DFT results

| formula | space group | case | method | result |
|---|---|---|---|---|
| GaAg₂BS₄ | I4̄ | (121) facet | r2SCAN+rVV10 | surface energy γ 0.69 J m-2 |
| TiGeO₄ | Cmmm | (100) facet | r2SCAN | E_vac − E_VBM 7.82 eV |
| Co2MnSn | Fm-3m | - | r2SCAN | incompressibility 173 GPa |
| Cd₂OS | I4̄2d | - | HSE06 | calculated min. direct gap 1.32 eV |
| α-Nb₂C | Pnma | (100) facet | r2SCAN | WF 3.35 eV |
| Sr2Al2SiO7 | P21 | - | Boltzmann equation in r2SCAN | ratio of coherence conductivity κ_c to total lattice thermal conductivity κ_L at room temperature (BTE with the r2SCAN functional) 11.27 %; κ_ph anisotropy ratio (max/min, 300 K, r2SCAN-BTE) 1.30; worst-direction phonon thermal conductivity k_ph at room temperature (Boltzmann transport, r2SCAN) 3.42 W/m·K; average frequency-normalised phonon broadening at room temperature at the r2SCAN level 1.7 %; r2SCAN BTE lattice thermal conductivity at room temperature, averaged over x, y and z 4.02 W/m·K |
| Sc₃Se₂S₂ | C2/m | - | phonons alone in r2SCAN, at 300 K | electron MFP at room temperature from r²SCAN 8.8 nm |
| ordered AlSb₀.₅P₀.₅ | I4̄2d | - | strained cells' stresses (r2SCAN+rVV10) | longitudinal elastic stiffness given to AMSET 127 GPa |
| CaLu2O4 | Pnma | - | HSE06 | lattice thermal conductivity κ_a at room temperature (Boltzmann transport, HSE06 hybrid functional) 1.83 W/m·K; phononic thermal conductivity κ_ph parallel to the crystallographic b axis at room temperature from the BTE at the HSE06 level 4.44 W/m·K; BTE-predicted c-direction phonon thermal conductivity κ_ph at room temperature in HSE06 1.72 W/m·K; cutoff MFP giving half of the total lattice thermal conductivity at room temperature by the BTE with the HSE06 hybrid functional 9.1 nm; average lattice thermal conductivity without isotope scattering at room temperature from the Boltzmann transport equation using HSE06 2.67 W/m·K; HSE06-BTE ratio of four-phonon to total scattering for heat-conducting modes at room temperature 15.0 % |
| ScCrTeO6 | P-31c | - | Boltzmann equation in the hybrid HSE06 | relative coherence contribution to the lattice thermal conductivity at room temperature (BTE, HSE06) 2.21 %; HSE06-BTE average phonon linewidth normalized by frequency at room temperature 0.84 % |
| AsSeS | C2/m | - | r2SCAN+rVV10 | mean atomic volume 22.6 Å³/atom |
| Ga₃Mg | Pm3̄m | - | r2SCAN | incompressibility 58 GPa |